First-principles data

r²SCAN+rVV10 with HSE06 band edges predicts that MoTeS on ZrSe2 (remark: this method failed a lab check: barrier for holes) has a valence-band edge of ZrSe2 above that of MoTeS of 0.241 eV.
r²SCAN gives C49-TiSi2 on AlAs(001) a specific interfacial energy of 0.811 J/m2.
r²SCAN gives B4 Mo1 Ni2 Ta3 (space group Amm2) a bulk modulus B_0 of 290 GPa.
r²SCAN+rVV10 predicts that tetragonal YSi2(001)/cubic NaCl(100) (remark: this method failed a lab check: work of separation) has a work per unit area to separate the interface into two free surfaces of 0.285 J/m2.
r²SCAN+rVV10 gives P42/mnm ZnF2(101) on P42/mnm TiO2(101), fit 2 a work per unit area to separate the interface into two free surfaces of 2.19 J/m2, a minimum interfacial distance of 2.02 Å and an interface dipole potential step ΔV of 0.908 eV.
r²SCAN+rVV10 predicts that cubic Cu(110)/cubic BP(110) (remark: this method failed a lab check: work of separation) has a work per unit area to separate the interface into two free surfaces of 2.35 J/m2.
a dielectric-dependent hybrid + spin-orbit coupling predicts that the PbTiO3/KTaxSb1−xO3 (x = 0.5) interface, pseudomorphic on Sr0.5Pb0.5Hf0.5Ti0.5O3(001) (remark: this method failed a lab check: barrier for electrons) has a conduction-band edge of KTa0.5Sb0.5O3 above that of PbTiO3 of 0.953 eV.
r²SCAN+rVV10 with HSE06 band edges gives P3121 GeO2(10-10) on P42/mnm SnO2(101) a valence-band edge of GeO2 above that of SnO2 of 0.103 eV and a conduction-band edge of GeO2 above that of SnO2 of 2.68 eV.
r²SCAN+rVV10 gives Fm-3m ZrN(100) on Fm-3m NaF(100) (remark: this method failed a lab check: work of separation) a work per unit area to separate the interface into two free surfaces of 1.37 J/m2.
r²SCAN+rVV10 gives rhombohedral PdCoO2(0001)/orthorhombic Ru2Si(010), coincidence cell 2 a work per unit area to separate the interface into two free surfaces of 4.94 J/m2, a minimum interfacial distance of 2.30 Å and a contact potential difference Φ(PdCoO2) − Φ(Ru2Si) of -0.460 eV.
r²SCAN+rVV10 predicts that cubic RbCl(100)/monoclinic Ag2SiS3(001) has a work per unit area to separate the interface into two free surfaces of 0.347 J/m2, a minimum interfacial distance of 2.62 Å and an interface dipole potential step ΔV of -0.795 eV.
r²SCAN+rVV10 predicts that the orthorhombic perovskite-type SrHfO3(001)–Cr(110) interface has a separation between the metal and substrate slabs of 1.40 Å.
r²SCAN+rVV10 predicts that hexagonal NbAu2(11-20)/tetragonal Ba2ZrO4(001) has a minimum interfacial distance of 1.91 Å and an interface dipole potential step ΔV of 4.10 eV.
r²SCAN+rVV10 with HSE06 band edges gives GaSe(0001) (P-6m2) with a rhombohedral CdCl2(0001) overlayer a valence-band edge of CdCl2 above that of GaSe of -3.38 eV and a conduction-band edge of CdCl2 above that of GaSe of -0.300 eV.
GGA-PBEsol gives the (041) surface of P1 Sc3 (space group Cmcm) an E_vac − E_F of 3.35 eV.
a dielectric-dependent hybrid + spin-orbit coupling gives the β-(InxGa1−x)2O3 (x = 0.125)/β-Al1.25In0.5Ga0.25O3 interface, pseudomorphic on β-Al0.25In0.5Ga1.25O3(−201) a conduction-band edge of β-Al1.25In0.5Ga0.25O3 above that of β-In0.25Ga1.75O3 of 0.714 eV, a calculated E_g(β-In0.25Ga1.75O3) of 4.60 eV and a calculated E_g(β-Al1.25In0.5Ga0.25O3) of 5.48 eV.